DFT results

Sc4Pd3PtSb4 in P-43m; r²SCAN; aggregate shear-wave velocity VS: 2.626 km s⁻¹; Debye temperature from elastic constants: 314.9 K
Nb2WCN2 in Amm2; PBE; lattice parameter a: 2.868 Å; lattice parameter b: 8.862 Å; c: 5.115 Å; ρ_calc: 10.47 g/cm3; ⟨dNN⟩: 2.210 Å; shortest interatomic distance d_min: 2.187 Å